ωB97X-D3(BJ) run on the transition state of the gas-phase ligand exchange MoF6 + AlH3 → MoHF5 + AlH2F, singlet path, step 1 of 2 finished: d(Mo–F) for the bond broken by the reaction = 1.92 angstrom, Mayer bond order of the Mo–F bond broken in the reaction = 0.60, d(Al–H) for the bond broken by the reaction = 1.60 angstrom, Mayer bond order of the Al–H bond broken in the reaction = 0.86, molybdenum–hydrogen distance for the bond that the reaction forms = 3.01 angstrom, molybdenum-hydrogen bond order from Mayer analysis for the bond that the reaction forms = 0.11
ωB97X-D3(BJ) run on transition state for the gas-phase abstraction reaction MoOF4 + SiCl3 → MoOF3 + SiCl3F, along the doublet reaction coordinate finished: bond-breaking Mo···F distance = 1.88 angstrom, Mo–F Mayer BO (bond being broken) = 0.74, r(Si–F) for the bond being formed = 2.56 angstrom, Mayer bond index for the forming Si-F bond = 0.11
ωB97X-D3(BJ) run on gas-phase ligand-exchange reaction MoOF4 + AlI3 → MoOF3I + AlFI2 finished: first reactant's reacting Mo–F bond length = 1.84 angstrom, Mayer bond order of the first reactant's reacting molybdenum–fluorine bond = 0.90, first reactant's Hirshfeld charge on molybdenum = 1.13 e, bond distance d(Al–I) (reactant 2, reacting bond) = 2.43 angstrom, Al–I Mayer bond order in the second reactant (reacting bond) = 1.29, net atomic charge of Al in the second reactant from Hirshfeld analysis = 0.35 e
ωB97X-D3(BJ) run on transition state (TS) for gas-phase formation of Mo(NHSi(NH2)3)F5 and HF from MoF6 and Si(NH2)4, singlet path; second reactant: a molecular model of an amino group; surface modeled: silicon nitride finished: bond-breaking Mo···F distance = 2.37 angstrom, Mo–F Mayer BO (bond being broken) = 0.43, bond-breaking H···N distance = 1.40 angstrom, H–N Mayer BO (bond being broken) = 0.26, r(Mo–N) for the bond being formed = 2.03 angstrom, Mayer bond index for the forming Mo-N bond = 0.93
ωB97X-D3(BJ) run on product adduct of the vapor-phase abstraction step MoF5 + H → MoF4 + HF, triplet state finished: d(Mo–F) for the bond broken by the reaction = 2.35 angstrom, Mayer bond order of the Mo–F bond broken in the reaction = 0.20, hydrogen–fluorine distance for the bond that the reaction forms = 0.94 angstrom, hydrogen-fluorine bond order from Mayer analysis for the bond that the reaction forms = 0.91